Computed values

At the RPBE against the same mixture level, GaAlCl4 [No. 88] (compare: mixture) shows an E_RPBE(compound) − E_RPBE(competing-phase mixture) of -76 meV atom⁻¹.
According to RPBE against the same mixture, LuHg8Ga [No. 166] (compare: mixture) has an E_RPBE(compound) − E_RPBE(competing-phase mixture) of 257 meV atom⁻¹.
According to RPBE against the same mixture, CaPd2As2 [No. 139] (compare: mixture) has an E_RPBE(compound) − E_RPBE(competing-phase mixture) of 8 meV atom⁻¹.
According to RPBE against the same mixture, BaGe(BO3)2 [No. 148] (compare: mixture) has an E_RPBE(compound) − E_RPBE(competing-phase mixture) of 34 meV atom⁻¹.
At the RPBE against the same mixture level, PaSi3 [No. 221] (compare: mixture) shows an E_RPBE(compound) − E_RPBE(competing-phase mixture) of -9 meV atom⁻¹.
According to RPBE against the same mixture, K2CaRhSi [No. 129] (compare: mixture) has an E_RPBE(compound) − E_RPBE(competing-phase mixture) of 58 meV atom⁻¹.
According to RPBE against the same mixture, Sn2AsS [No. 166] (compare: mixture) has an E_RPBE(compound) − E_RPBE(competing-phase mixture) of 89 meV atom⁻¹.
According to RPBE against the same mixture, BaHF [No. 129] (compare: mixture) has an E_RPBE(compound) − E_RPBE(competing-phase mixture) of 65 meV atom⁻¹.
At the RPBE against the same mixture level, SrIn3 [I4/mcm] (compare: mixture) shows an E_RPBE(compound) − E_RPBE(competing-phase mixture) of 34 meV atom⁻¹.